First-principles data

| crystal | space group | system | theory | remark | result |
|---|---|---|---|---|---|
| monoclinic As2 Co1 Rh1 | P21/m | (010)-oriented surface, 7.0 Å film | r²SCAN+rVV10 | - | vacuum work function 5.30 eV |
| monoclinic Ge3 Ru8 Si9 | C2 | - | PBEsol+DMFT | - | largest persistent d-electron local moment in the paramagnet 0.062 μ_B; maximum equal-time d-shell moment 1.433 μ_B |
| orthorhombic Au1 Mg2 Zn3 | Fmmm | neutral Va_{Mg} center (next to 4 Au, 2 Mg and 8 Zn), 36-atom cell | DFT-HSE06 | - | near-Fermi-level density of states (DOS, window half-width ≈ 0.4 eV) 0.259 states/eV per atom |
| tetragonal Rh5 V4 | I4/mmm | - | PET-OMat-S (machine-learned potential) | doubtful: the cell is unstable against strain in DFT | Hill shear modulus 73.08 GPa; Young's modulus E in the Hill approximation 196.9 GPa; c11 265.4 GPa; c12 209.2 GPa; c13 177.0 GPa; c33 281.3 GPa |
| orthorhombic In4 La1 Pd1 | Cmcm | (110)-oriented surface, 4.4 Å film | DFT-PBEsol | - | vacuum work function 3.81 eV |
| Rh3In4 | R-3m | - | vdW-DF-cx | doubtful: it includes the strain energy of another functional's geometry | enthalpy of formation -0.37 eV/atom |
| tetragonal Bi1 O2 Y2 | I4/mmm | C_{O} center, 1 in 10 | v2-sregTM | - | near-Fermi-level density of states (DOS, window half-width ≈ 0.4 eV) 0.308 states/eV per atom |
| orthorhombic Cu1 K2 P1 | Cmcm | neutral Cu_{i} center, 32-atom cell, from the pure elements | DFT (LDA) | doubtful: it includes the strain energy of another functional's geometry | defect formation energy 2.34 eV |
| hexagonal Al1 Cu3 Ti2 | P63/mmc | - | DFT-r2SCAN | - | unit-cell parameter a 4.945 Å; lattice constant c 7.879 Å |
| trigonal C1 Cr1 Ga1 Ta1 | P-3m1 | (11-20)-oriented surface, 6.0 Å film | DFT-r2SCAN | - | vacuum work function 3.89 eV |
| orthorhombic Al3 Cu2 Ni1 Sc1 Y2 | Amm2 | neutral Al_{i} center, 36-atom cell, from the pure elements | DFT-PBEsol | - | defect formation energy 1.20 eV |
| Ru15Rh | Amm2 | neutral Rh-on-Ru antisite (site 11 of 11), 48-atom cell, Ru-rich | optB88-vdW | doubtful: it includes the strain energy of another functional's geometry | defect formation energy -0.04 eV |
| tetragonal Ba1 Ca3 Sr2 | P4/mmm | (110)-oriented surface, 9.7 Å film | r²SCAN+SOC | doubtful: the cells may differ in a second way, such as a distortion that only some of them made, so their differences needn't come from the stated change | vacuum work function 2.58 eV |
| tetragonal In1 Pd2 Yb2 | P4/mbm | neutral Va_{Pd} center, 40-atom cell, from the pure elements | PET-OMat-S (machine-learned potential) | doubtful: it relaxed to a cell whose proportions differ from the given one's by over 8% | defect formation energy 1.80 eV |
| O3 Y2 | - | (001)-oriented film, about 13 Å thick, with Sc for the outermost Y | v2-sregTM | - | valence band maximum below the vacuum level 5.48 eV |
| hexagonal Al3 Ta4 | P6/mmm | neutral Va_{Ta} center (15-fold site), 28-atom cell | DFT-PBEsol | - | near-Fermi-level density of states (DOS, window half-width ≈ 0.4 eV) 0.697 states/eV per atom |
| orthorhombic Co1 Ir4 Y1 | Cmmm | - | DFT-PBEsol | doubtful: the cell and its end members may not have kept one structure | energy of mixing ΔE_mix (reference states: YCo5 and YIr5, both in space group P6/mmm) -48.73 meV/atom |
| cubic Ge1 Ni1 Rh2 | Fm-3m | (110)-oriented surface, 4.2 Å film | vdW-DF-C09 | - | vacuum work function 4.84 eV |
| rhombohedral Nb1 S2 | R-3m | - | r²SCAN+D3(BJ) | - | V/N 19.8 Å³ per atom |
| monoclinic Ge2 Sn1 | C2/m | - | DFT-PBEsol | - | V/N 26.6 Å³ per atom |
| orthorhombic Fe1 Hf6 Ni1 | Fmmm | - | SOGGA | - | near-Fermi-level density of states (DOS, window half-width ≈ 0.4 eV) 1.020 states/eV per atom |
| orthorhombic B1 Pd2 | Pnnm | (010)-oriented surface, 12.7 Å film | DFT-HSE06 | - | vacuum work function 4.48 eV |
| tetragonal Ca2 N1 Sb1 Zn1 | P4/mmm | neutral Va_{Zn} center, 30-atom cell, from the pure elements | MACE-MPA-0 (machine-learned potential) | - | defect formation energy 1.02 eV |
| cubic Ni1 Pd1 Sb1 | F-43m | (110)-oriented surface, 6.2 Å film | HISS | - | vacuum work function 4.79 eV |